DFT results

Calculations on a shorted capacitor of wurtzite AlN (0001) between O-ended RuO2(101) electrodes (8 cation planes thick, rutile RuO2 strained to fit the film, single domain, planes counted from the interface that the polarization points away from) with r2SCAN+rVV10 (remark: not checked against measurements; an electrode reconstructed; an interface reacted) yield an out-of-plane polar cation-anion offset in cation plane 1 of 1.13 Å, an out-of-plane polar cation-anion offset in cation plane 2 of 0.56 Å, an out-of-plane polar cation-anion offset in cation plane 3 of 0.56 Å, an out-of-plane polar cation-anion offset in cation plane 4 of 0.56 Å, an out-of-plane polar cation-anion offset in cation plane 5 of 0.56 Å and an out-of-plane polar cation-anion offset in cation plane 6 of 0.56 Å.

With r2SCAN+rVV10, we obtain for ZrO2 in the tetragonal P42/nmc phase with 3.12% germanium substitution on the cation sublattice (stress-free, one quasi-random Zr31GeO64 cell) (remark: not checked against measurements) a mean optical permittivity of 5.08.

Calculations on an ordered alloy with Bi on 1 of 16 Si sites in Si [Fd-3m] (neutral Si15Bi cell of symmetry F-43m, in shear on (111) along [11-2], other stresses relaxed) with r2SCAN (remark: on a k-mesh that may miss the band edges) yield a computed band gap (from the highest filled to the lowest empty level, so zero if the guest adds carriers, at 49% shear strain) of 0.00 eV.

With PBE0-D3(BJ)//ωB97X-D3(BJ), we obtain for the gas-phase bond fission of SiHFBr2 yielding SiHBr2 + F (remark: not checked against measurements) a bond dissociation energy at 0 K of 6.23 eV.

Calculations on aqueous-phase scission of the titanium–oxygen bond in TiF3-OTi(OH)3 (a molecular model for TiO2) by the OH⁻ ion (3 further explicit waters, etchant at 1 mol/L, hydrolysis) with PBE0-D3(BJ)/SMD//B3LYP-D4 (remark: this method missed its lab check; the metal has fewer neighbors than in many solids, so may react far more easily than its film; the metal may hold too few waters; ωB97M-V's barriers on metals are below measured ones; forms with a further bridge, which can be much lower, were left out) yield a Gibbs energy barrier at 25 °C (largest rise from the reactants or any minimum reached first) of 41.4 kJ/mol and a log10 of the Eyring rate per bond in s⁻¹ (25 °C, 1 mol/L of etchant) of 5.5.

With rev-vdW-DF2, we obtain for an antiparallel bilayer of MoSe2 on WSe2 in AbA BaB stacking (sites lettered from the bottom, anions in capitals, strained to a common lattice, in an applied vertical field D/ε0, positive upward, atoms held fixed, steps are vacuum above minus below, without the applied field's own drop) (remark: not checked against measurements) an electrostatic potential step at 2 V/nm of 2230.6 mV.

Calculations on the thermal ALD process for MoSi2 with Mo(C6H6)2 as the first precursor and SiH3N(CH3)2 as the second reactant on Si-terminated tetragonal MoSi2(112) (doses: 10 Pa for 2 s then 100 Pa for 10 s, with 5 s purges) with a mean-field microkinetic model on r2SCAN+rVV10//rev-vdW-DF2 (worse than guessing on published processes) (remark: this model missed its lab check; the model has no sink for the precursor's carbon, so any that stays limits growth; saturation is unsure, as dense layers rebuild the surface; no growth of MoSi2, with solid Si3N4 favoured; that may be false, as this functional puts deposition too far uphill; the lack of growth may be false, as a ligand can't leave in the model) yield a net Mo growth per cycle (100 °C) of 0.00 atoms/nm² and a net Si growth per cycle (100 °C) of 0.00 atoms/nm².

Calculations on the surface reaction BH3_ads → BH2_ads + H_ads on single-crystal Ru(0001) with rev-vdW-DF2 (remark: this method missed its lab check) yield an activation barrier from the adsorbed reactant of 0.31 eV and an energy of the transition state relative to the gas-phase reactant of -2.70 eV.

Calculations on gaseous SnCl3(NH2) (name: amidotrichlorotin) with ωB97X-D3(BJ) yield a zero-point energy of 0.795 eV, a lowest harmonic wavenumber of 64 cm-1 and a highest harmonic wavenumber of 3655 cm-1.

Calculations on a single gas-phase pair of neutral F and Pb atoms (lowest electronic state found, positive if the Pb end is positive) with scalar-relativistic r2SCAN yield a dipole moment (1.2 Å apart) of -3.33 D, a dipole moment (1.3 Å apart) of -2.31 D, a dipole moment (1.4 Å apart) of -1.43 D, a dipole moment (1.5 Å apart) of -0.62 D, a dipole moment (1.6 Å apart) of 0.15 D and a dipole moment (1.8 Å apart) of 1.62 D.

With r2SCAN, we obtain for a Ga atom (neighbours O at 1.81, 1.88, 1.89 and 1.93 Å; nearest metal Ga at 3.01 Å; 4.31 Å from the defect) at an O vacancy (charge +1; the missing O was bonded to 3 Ga; nearest metals Ga at 1.7 Å, Ga at 1.9 Å, Ga at 2.5 Å, Ga at 3.0 Å and Ga at 3.5 Å) in Ga2O3 in the amorphous state (remark: not checked against measurements; a learned potential made the glass; this method's Ga and In couplings were 30 to 70% too small in two measured radicals; the isotropic part lacks core polarization; this form is never the stable one in HSE06) an isotropic ⁶⁹Ga hyperfine coupling of 69.2 MHz, a principal ⁶⁹Ga hyperfine value (smallest in size) of 65.4 MHz, a principal ⁶⁹Ga hyperfine value (middle in size) of 66.0 MHz and a principal ⁶⁹Ga hyperfine value (largest in size) of 76.3 MHz.

Calculations on the gas-phase dissociative electron attachment e⁻ + ZrCpMe → ZrMe + Cp⁻ with B2GP-PLYP-D3(BJ)//ωB97X-D3(BJ) (remark: not checked against measurements; a ground state's spin is unsure; spin-contaminated) yield a thermochemical threshold energy at 0 K of 2.91 eV.

Calculations on a V_{Ge} center in rutile GeO2 [P4_2/mnm, No. 136] (charge -1, spin 1/2, about Cs symmetry, nucleus: O with 1 O at 1.33 Å, part of the defect and with the most spin) with r2SCAN on HSE06 geometries (remark: the state is in doubt) yield a quadrupole coupling eQVzz/h of ¹⁷O of 19.5 MHz and a net spin on the atom (in its Voronoi cell) of 0.721 electrons.

With HSE06 ΔSCF on r2SCAN+rVV10 geometries, we obtain for an O atom (in C5HF6O2, which has no bond to the surface; bonded to C; accepting an H bond from N; one of 2 alike) of reacted hexafluoroacetylacetone (enol) (split into C5HF6O2 (with no bond to the surface) and H (on N)) on β-Si3N4 (0001) facet functionalized with NH2 at 6.0/nm² and NH at 6.0/nm² (coverage 0.67 per nm²) (remark: not checked against measurements; other products may be lower) a core-level O 1s binding-energy shift (relative to O bonded to C in gaseous Hhfac) of -3.87 eV.

With rev-vdW-DF2 with HSE06 band edges, we obtain for interstitial Ag in wurtzite ZnO [P63mc] (with the pure elements as reservoirs) (remark: a lower state may be missing; not checked against measurements) a formation energy with Fermi level in mid gap of 3.18 eV and a most stable charge with Fermi level in mid gap of 1 e.

Calculations on TiSi2 [Fddd, No. 70] (C54 structure, axes b < a < c, in shear on (001) along [110], other stresses relaxed) with r2SCAN (remark: this method missed its lab check) yield an ideal shear strength (first peak of the true stress) of 16.7 GPa and a ratio of the ideal strength to the shear modulus of 0.194.

Calculations on N on O's site with added F near the interface of amorphous SiO2 on amorphous InGaZnO4 (model 2) (6.4 Å into the amorphous InGaZnO4 from interface 1) with TASK (remark: one site in one model; the glass itself may hold the carrier; a nearby site is lower; a lower state of another sort isn't counted; includes a wider rearrangement of the stack; an unsure charge correction; the same calculation in HSE06 missed its lab check) yield a transition level above valence band of amorphous InGaZnO4 (+4/+3) of 0.44 eV.

With HSE06 on r2SCAN geometries, we obtain for GaN (P63mc) with Ge on 2.78% of the Ga sites (1.2×10²¹ cm⁻³) (periodic array of neutral dopants, at the undoped r2SCAN lattice, no spin-orbit coupling) (remark: not checked against measurements) a number of free electrons per dopant of 1 and a computed band gap of the undoped host of 3.199 eV.

With LDA, we obtain for monoclinic (P21/c) Hf0.5Zr0.5O2 with Al on 12.5% of the cation sites and F on 6.25% of the anion sites (stress-free, one quasi-random Hf14Zr14Al4O60F4 cell) (remark: not checked against measurements; a more distorted form of the stress-free polar phase is lower) an energy relative to the polar Pca21 phase of -47.1 meV per formula unit.

With LC-ωPBE-D3(BJ)/SMD//B3LYP-D4, we obtain for the aqueous cleavage of the Ge-H bond of GeH(GeH3)2-H (a cluster model of germanium) by HF with acetic acid (3 further explicit waters, etchant at 1 mol/L, its parts already together, direct path with no adduct) (remark: this method missed its lab check; the change with temperature is unreliable; ωB97M-V's barriers for Ge and SiGe are far above those from measured etch rates) a log10 of the Eyring rate per bond in s⁻¹ (80 °C, 1 mol/L of preassociated etchant) of -8.8.

Calculations on a single gas-phase pair of neutral Ne and Lu atoms (lowest electronic state found, relative to the separate atoms) with scalar-relativistic Hartree-Fock (remark: not checked against measurements) yield an interaction energy (1.2 Å apart) of 34.03 eV, an interaction energy (1.3 Å apart) of 22.50 eV, an interaction energy (1.4 Å apart) of 14.80 eV, an interaction energy (1.5 Å apart) of 9.721 eV, an interaction energy (1.6 Å apart) of 6.423 eV and an interaction energy (1.8 Å apart) of 2.952 eV.

With r2SCAN+rVV10//rev-vdW-DF2, we obtain for the splitting of Ru(C2H4)Cl(CO)3* into RuCl(CO)3* and C2H4* on the RuAl(100) surface with aluminum as the outermost layer (remark: the same calculation in rev-vdW-DF2 missed its lab check; further bonds break past the saddle) an activation barrier from the adsorbed reactant of 0.97 eV.

Calculations on Cu substituting for one Ir atom in the first layer of the Ir(111) surface with r2SCAN+rVV10 on rescaled rev-vdW-DF2 geometries (remark: the same calculation in rev-vdW-DF2 missed its lab check on pure metals) yield a substitution energy (Cu taken from solid Cu, Ir returned to solid Ir) of 0.07 eV and a segregation energy (from the like site 4.4 Å deep, negative if this site is favored) of -0.54 eV.

Calculations on an O atom (bonded to 1 In, 1 Ga and 1 Zn; 3.18 Å from the defect) at interstitial H (charge +1; as a hydroxyl; nearest metals Zn at 2.3 Å, In at 2.6 Å, In at 2.7 Å, In at 2.7 Å and Zn at 3.0 Å) in a-In–Ga–Zn–O with cation ratio In:Ga:Zn = 5:1:3 with r2SCAN (remark: such values missed their lab check; a learned potential made the glass) yield a quadrupole coupling C_Q of ¹⁷O of 5.62 MHz and a field-gradient asymmetry η of 0.27.